[GGA-PBEsol] Hf2Mn3Fe (R-3m), +2% uniaxial strain along [0001], other dimensions held: lowest optical-branch frequency at the BZ center (negative for an imaginary mode) = 135.8 cm⁻¹
[optB86b-vdW] Cd3Pt4Li (I4/mmm), on the lattice of Cd3Pt4In: calculated band gap E_g = 0.00 eV
[GGA-PBEsol] ordered RuTa0.5Nb0.5N2 (P3m1): enthalpy of formation = -0.28 eV/atom
[GGA-PBEsol] Li2HgSnSeTe3 (Cm), +0.8% uniaxial strain along [010]: volume per atom = 30.2 A^3/atom
[r²SCAN] Al2B6N5P3 (P3m1): cell parameter a = 2.953 Å, lattice parameter c = 19.71 Å, calculated density = 3.143 g cm⁻³, average nearest-neighbour interatomic distance = 1.709 Å, minimum distance from N to its nearest neighbors = 1.555 Å, longest N bond length in the first coordination shell = 1.877 Å
[PET-OMat-S (machine-learned potential)] rubidium lanthanum tin bromide RbLaSnBr6 (P312), +1% biaxial strain parallel to (11-20): energy relative to the unstrained structure = 0.297 meV atom⁻¹, mean in-plane normal stress in the tension-positive convention = 0.107 GPa
[HSE] scandium aluminum oxide Sc3AlO6 (R-3): calculated direct band gap = 6.339 eV
[MS1] barium calcium bismuth oxide Ba2Ca3Bi2O2 (P-4m2): volume per atom = 29.0 A^3/atom
[GGA-PBEsol] titanium nitride TiN (Pm-3m): bulk modulus = 222 GPa [experiment: TiN (rock-salt, Fm-3m): bulk modulus = 318 GPa]
[MS-PBEl] PtRh2Zn (Cmmm): near-Fermi-level density of states (DOS, window half-width ≈ 0.2 eV) = 0.854 states/eV per atom, avg. Fermi velocity v_F = 4.554 10⁵ m/s
[HSE03] ordered Zn0.25Cd0.75S0.25Se0.5Te0.25 (Cm), under uniaxial strain of +3% in the [010] direction: calculated band gap E_g = 1.30 eV
[HSE] intermetallic AgCuAl6 (Fm-3m): enthalpy of formation = 0.02 eV/atom
[r2SCAN+rVV10+SOC] cesium sodium indium chloride CsNa2InCl6 (R3): m_e* = 0.78 m_e
[MACE-MPA-0 (machine-learned potential)] intermetallic BaCa2Y (P4/mmm) (remark: doubtful: it relaxed to a cell whose proportions differ from the given one's by over 8%): C44 = 16.08 GPa, Poisson's ratio (Hill) = 0.285, longitudinal acoustic velocity (polycrystalline average) = 3.225 km/s, S-wave velocity of the polycrystalline material = 1.768 km/s, Θ_D (elastic) = 167.3 K
[r²SCAN] barium niobium oxide Ba2NbO4 (I4/mmm): volume per atom = 16.1 A^3/atom
[HSE06+D3(BJ)] rhenium platinum molybdenum sulfide RePtMo2S8 (P-6m2): near-Fermi-level density of states (DOS, window half-width ≈ 0.4 eV) = 0.293 states/eV per atom, spin polarization around the Fermi energy = 30.64 %, largest local magnetic moment (spin contribution) = 0.662 μB
[PET-OMAD-S (machine-learned potential)] CuBiSeO (P4/nmm): lattice thermal conductivity (κ_xx + κ_yy + κ_zz)/3 at 300 K = 1.552 W/(m·K), lattice thermal conductivity perpendicular to the c axis at 300 K = 1.995 W/(m·K), c-axis lattice thermal conductivity at 300 K = 0.666 W/(m·K), orientation-averaged phonon thermal conductivity at 300 K for isotopically pure material = 1.554 W/(m·K) [experiment: thermal conductivity = 1 W/(m K) (polycrystal, 298 K), thermal conductivity = 0.86 W/(m K) (300 K, total, undoped), thermal conductivity = 0.52 W/(m K) (298 K, lattice part, undoped)]
[WC] intermetallic YScPt4Zn6 (Immm) (remark: doubtful: it includes the strain energy of another functional's geometry): mixing energy relative to ScPt2Zn3 and YPt2Zn3 in the P6/mmm structure = 3.779 meV atom⁻¹
[r²SCAN] calcium magnesium rhodium oxide CaMgRh2O2 (Fmmm): lowest optical-branch frequency at the BZ center (negative for an imaginary mode) = -136.0 cm⁻¹
[SevenNet-0+D3(BJ) (machine-learned potential)] antifluorite Mg2C, +1.5% biaxial strain parallel to (001) (remark: without LO-TO splitting): highest Γ-point phonon frequency = 498 cm⁻¹
[r²SCAN] KTlCu2Cl4 (I222): volume per atom = 26.7 A^3/atom
[r²SCAN] intermetallic NbIrSn (F-43m), +1.6% biaxial strain parallel to (001): volume per atom = 20.2 A^3/atom
[r²SCAN] AlGaInBAsN3 (P1): bulk modulus = 156 GPa
[GAM] zinc chromium fluoride ZnCrF6 (R-3): lowest optical-branch frequency at the BZ center (negative for an imaginary mode) = 99.29 cm⁻¹
[GGA-PBEsol] Ti2Co2Al (Immm): near-Fermi-level density of states (DOS, window half-width ≈ 0.2 eV) = 0.688 states/eV per atom, arithmetic mean of the Voigt and Reuss shear moduli = 60.12 GPa, Young's modulus (Voigt–Reuss–Hill average) = 161.3 GPa, Poisson's ratio (Hill) = 0.342, longitudinal acoustic velocity (polycrystalline average) = 6.474 km/s, S-wave velocity of the polycrystalline material = 3.175 km/s
[HSE] Sr2Si3Ge (Pmm2): volume per atom = 24.7 A^3/atom
[GGA-PBEsol] ScAg4Al (F-43m) (remark: without LO-TO splitting): highest Γ-point phonon frequency = 294 cm⁻¹
[DFT-LDA] RbAgZrF6 (P312) (remark: doubtful: it relaxed to a cell whose proportions differ from the given one's by over 8%; without LO-TO splitting): highest Γ-point phonon frequency = 583 cm⁻¹
[GGA-PBEsol] intermetallic MgSc3Co2 (P4/mmm) (remark: doubtful: two programs disagree under PBEsol): net magnetization = 0.12 μB per atom
[HSE] GaAlIn2N3P (Cm): near-Fermi-level density of states (DOS, window half-width ≈ 0.2 eV) = 0.045 states/eV per atom
[MVS] intermetallic CaPd2Sn (R-3m), +4.5% axial strain along [1-100] at fixed cross-section: near-Fermi-level density of states (DOS, window half-width ≈ 0.2 eV) = 0.492 states/eV per atom, avg. Fermi velocity v_F = 7.267 10⁵ m/s
[r²SCAN] iron chromium sulfide FeCr2S4 (C2/m), -0.8% biaxial strain parallel to (001): longest S bond length in the first coordination shell = 2.427 Å, (001) out-of-plane strain = 0.326 %